When O₈Ti₃Zr (P4̄m2) (-1.5% uniaxial strain along [001]) is calculated with rigid-ion Morse (force field), the E(ε) − E(0) is 1.546 meV/atom and the axial stress under uniaxial loading (tensile positive) is -2.722 GPa.
When HgTe₂Zn (P3m1) (on the lattice of CdHgTe2) is calculated with PBEsol, the Hill shear modulus is 16.57 GPa, the modulus of elasticity (Hill average) is 41.24 GPa, the single-crystal elastic constant C11 is 48.41 GPa, the single-crystal elastic constant C12 is 17.66 GPa, the single-crystal elastic constant C13 is 11.91 GPa and the single-crystal elastic constant C33 is 62.85 GPa.
We ran LDA on a free-standing 2D crystal of SSn (remark: doubtful: the k-points may have missed a band edge, or a crossing of bands) and found that its CBM depth below vacuum is 3.4 eV.
We ran PBE on Hf₅Ni₉P₃Si₄ (P6̄) and found that its max. atomic spin moment ms is 0.000 Bohr magnetons.